HSE06+D3 run on ordered W₀.₅Mo₀.₅Se₂ (Cm, #8) (remark: without LO-TO splitting) finished: maximum zone-center phonon frequency (no LO-TO splitting) = 357 cm^-1
SevenNet-0 (machine-learned potential) run on VWCu2 (Cmmm) (remark: without LO-TO splitting) finished: maximum zone-center phonon frequency (no LO-TO splitting) = 249 cm^-1
MACE-MPA-0 (machine-learned potential) run on GaBaLiSb₂ (I4̄m2, #119) (remark: without LO-TO splitting) finished: maximum zone-center phonon frequency (no LO-TO splitting) = 300 cm^-1
HSE12 run on inverse Heusler AlFeMn₂ (remark: doubtful; without LO-TO splitting) finished: maximum zone-center phonon frequency (no LO-TO splitting) = 275 cm^-1
HSE run on AlZn₂ (Cmmm, #65) (remark: without LO-TO splitting) finished: maximum zone-center phonon frequency (no LO-TO splitting) = 249 cm^-1
optB88-vdW run on blue gold (In₂Au), +0.75% [110] uniaxial strain (remark: without LO-TO splitting) finished: maximum zone-center phonon frequency (no LO-TO splitting) = 117 cm^-1
GFN1-xTB (tight binding) run on Al₄NP₃ (Amm2, #38) (remark: without LO-TO splitting) finished: maximum zone-center phonon frequency (no LO-TO splitting) = 434 cm^-1
GGA-PBEsol run on SrPb2Bi (P4/mmm), +1.6% biaxial strain in the (110) plane (remark: without LO-TO splitting) finished: maximum zone-center phonon frequency (no LO-TO splitting) = 128 cm^-1
GGA-PBEsol run on GaPtRhHf (I4̄m2, #119) (remark: without LO-TO splitting) finished: maximum zone-center phonon frequency (no LO-TO splitting) = 201 cm^-1
PET-MAD-S 1.6 (machine-learned potential) run on AlGa₅In₂As₈ (P3m1, #156) (remark: without LO-TO splitting) finished: maximum zone-center phonon frequency (no LO-TO splitting) = 371 cm^-1
r²SCAN run on TiZrGe₂O₈ (Immm, #71), pressure: 2.5 GPa (remark: without LO-TO splitting) finished: maximum zone-center phonon frequency (no LO-TO splitting) = 845 cm^-1
r²SCAN+rVV10 run on WZnS₄ (C2/c, #15) (remark: without LO-TO splitting) finished: maximum zone-center phonon frequency (no LO-TO splitting) = 457 cm^-1